| Formula | Space group | Method | Result |
|---|---|---|---|
| Mg3HgSe4 | P-43m | PBEsol+D3(BJ) | shear modulus (Hill average) 12.79 GPa; Young's modulus (Hill average) 35.44 GPa; elastic constant C11 60.50 GPa; elastic constant C12 46.86 GPa; elastic constant C44 19.46 GPa |
| Zn7Se6Te | Imm2 | PET-OMAD-S (machine-learned potential) | shear modulus (Hill average) 27.01 GPa; Young's modulus (Hill average) 70.40 GPa; Poisson's ratio (Hill average) 0.303; longitudinal speed of sound in a polycrystal 4.197 km/s; transverse speed of sound in a polycrystal 2.230 km/s; elastic Debye temperature 260.4 K |
| Al3NP2 | Imm2 | MACE-MPA-0 (machine-learned potential) | shear modulus (Hill average) 54.36 GPa; Young's modulus (Hill average) 140.8 GPa; Poisson's ratio (Hill average) 0.295; Vickers hardness (empirical estimate) 8.209 GPa; longitudinal speed of sound in a polycrystal 8.497 km/s; transverse speed of sound in a polycrystal 4.578 km/s |
| TiNbAgAl5 | P4/mmm | PET-OMat-S (machine-learned potential) | shear modulus (Hill average) 65.95 GPa; Young's modulus (Hill average) 165.5 GPa; elastic constant C11 181.4 GPa; elastic constant C12 103.7 GPa; elastic constant C13 61.39 GPa; elastic constant C33 198.1 GPa |